DFT results

Formula & Symmetry & Case & Functional & Remark & Result \\
\hline
Rh$_3$Pd(110) surface & P4/mmm, no. 123 & film 7.6 angstroms in thickness & GAM & - & vacuum work function 4.88 eV \\
MnNiS$_4$ & C2/m, no. 12 & two-dimensional structure, 1 ML & PBEsol+SOC & - & net magnetic moment μ 0.46 Bohr magnetons per atom \\
InGaPSb & I2$_1$2$_1$2$_1$, no. 24 & neutral Sb antisite on the P site (SbP), 32-atom supercell, referenced to the pure elements & hybrid DFT (HSE06) & doubtful: it includes the strain energy of another functional's geometry & formation energy E$_f$ 0.54 eV \\
Ir$_2$Bi$_2$TeS & P2$_1$, no. 4 & - & hybrid DFT (HSE06) & - & ρ 12.45 g cm⁻³; mean distance to the closest neighbouring atom 2.578 Å; unit-cell edge length a 6.349 Å; b lattice parameter 6.356 Å; c lattice constant 6.361 Å; angle between the a and c axes of the conventional cell 91.47 ° \\
TaAu$_5$ & - & slab cut parallel to the (10$\bar{1}$0) plane, approximately 13 Å in thickness, {11-20}-oriented in the parent hexagonal frame, mercury in place of the outermost gold & hybrid DFT (HSE06) & - & computed energy gap 0.00 eV \\
ZrTa2C & Cmmm & (100) surface, 9.6 Å film & DFT (PBEsol) & - & vacuum work function 4.44 eV \\
ordered BaSe$_{0.5}$Te$_{0.5}$(11$\bar{2}$0) surface & R$\bar{3}$m, no. 166 & film 19.0 angstroms in thickness & vdW-DF3-opt2 & doubtful: it includes the strain energy of another functional's geometry & surface formation energy 0.67 J/m² \\
La$_4$SbN$_2$ & P2$_1$/m, no. 11 & neutral vacancy on the Sb sublattice (VSb), 28-atom supercell, referenced to the pure elements & PET-OMAD-S (machine-learned potential) & - & formation energy E$_f$ 2.59 eV \\
NbMoN2 & P-6m2 & neutral N vacancy, 36-atom cell & hybrid DFT (HSE06) & - & N(E) within ~0.4 eV of E$_F$ 0.259 states/eV per atom \\
Sb$_4$S$_3$SeTe$_2$ & R3m, no. 160 & - & MACE-MPA-0+D3(BJ) (machine-learned potential) & - & incompressibility 34 GPa \\
Sc4Ru3Co & I4/mmm & (100) surface, 8.9 Å film & hybrid DFT (HSE06) & - & computed energy gap 0.00 eV \\
Mg$_4$ZnSTe$_2$Se$_2$ & P1, no. 1 & - & DFT (PBEsol) & - & strong-absorption onset (α = 10 μm⁻¹) 3.271 eV; reflectance (589 nm) 22.04 %; refractive index at 589 nm 2.769; extinction coefficient k at 589 nm 0.014; refractive index at 193 nm 2.045; extinction coefficient k at 193 nm 1.997 \\